When KCs3I4 in No. 65 is calculated with hybrid DFT (HSE06), the energy of formation is -1.7 eV/atom.

We ran SevenNet-0 (machine-learned potential) on SnMoSe4 in No. 8 (remark: doubtful: it includes the strain energy of another functional's geometry) and found that its energy of formation is -0.4 eV/atom.